Ga diffusion along the Σ7 (21-30)[0001] symmetric tilt grain boundary in hcp Ru by r²SCAN (remark: this method missed its lab check) → segregation energy relative to the most stable site in bulk Ru (negative = favourable) -0.88 eV